| formula | system | method | remark | result |
|---|---|---|---|---|
| gaseous Al2(C12H26N2O2)2(Me)2 (C12H26N2O2 has SMILES CN(C)CCN(CC(C)(C)[O-])CC(C)(C)[O-]) | from the crystal with space group P21/c, 2 formula units per primitive cell | rev-vdW-DF2 | - | dipole moment 0.00 D; mean Al-O bond length 1.848 Å; mean Al-C bond length 1.986 Å; mean Al-N bond length 2.293 Å |
| the reaction HCHO* → CH2* + O* on Ni(111) | - | optB88-vdW//rev-vdW-DF2 | the same calculation in rev-vdW-DF2 missed its lab check | activation barrier from the adsorbed reactant 0.89 eV; energy of the transition state relative to the gas-phase reactant -0.13 eV |
| GaI3 adsorbed on α-cristobalite SiO2(101) with 4.9 single silanols per nm² | coverage 0.61 per nm², intact | r²SCAN+rVV10 | - | shortest bond from adsorbate Ga to surface O 2.02 Å; shortest hydrogen bond (O-H···I, from the surface's H to the acceptor) 2.71 Å; largest change in Ga-I bond length on adsorption 0.088 Å |
| gas-phase ion-pair formation e⁻ + Ru(C6H6)(chd) → Ru(chd)⁻ + C6H6⁺ + e⁻ | chd: 1,3-cyclohexadiene | r²SCAN-D4//ωB97X-D3(BJ) | not checked against measurements | thermochemical threshold energy at 0 K 11.64 eV |
| Si0.5Ge0.5(100)-(2×1) with the dangling bond of every dimer atom saturated by one H | F atom (in C4F6; bonded to C; F-C 1.34 Å; one of 3 alike) of reacted hexafluorobutadiene (inserted into a surface Ge-Si bond), adsorbed at an areal density of 0.82/nm² | r²SCAN+rVV10 | one random arrangement of the alloy; other products may be lower | height above the adsorbate-free surface's top heavy atom 3.1 Å |
| amorphous In-Ga oxide (In:Ga = 2:1) | O atom (neighbours Ga at 1.89 Å (which has 4 O), In at 2.07 Å (4 O), In at 2.13 Å (5 O); 2.08 Å from the defect) at an O vacancy holding one H (charge +1; as H on metal; the missing O was bonded to 3 In and 1 Ga; nearest metals In at 2.1 Å, Ga at 2.1 Å, In at 2.4 Å, In at 2.6 Å and In at 3.3 Å) | HSE06 ΔSCF on r²SCAN geometries | not checked against measurements; a learned potential made the glass; without the cell's charged background, about 0.2 eV higher per unit of positive charge | core-level O 1s binding-energy shift (relative to its element's mean in the defect-free film) 0.41 eV |
| RuO4 adsorbed on Ru(0001) with an H precoverage of 11.8 nm⁻² | 1.02 nm² of surface per periodic cell | optB88-vdW//rev-vdW-DF2 | the same calculation in rev-vdW-DF2 missed its lab check on clean surfaces; it may split as it lands | adsorption energy (negative if bound) -3.49 eV |
| anatase (titanium dioxide) | vacant titanium site (Va_Ti), charge -3, spin 1/2, about C2v symmetry, nucleus: Ti with 6 O at 1.80 to 2.16 Å, 1.98 Å from the atom with the most spin, mean of 2 alike | r²SCAN on HSE06 geometries | this charge is never the stable one; in a test radical the isotropic part was over 25% off the all-electron value | isotropic ⁴⁷Ti hyperfine coupling a 6.65 MHz; axial ⁴⁷Ti hyperfine coupling b (A∥ = a + 2b) -0.22 MHz |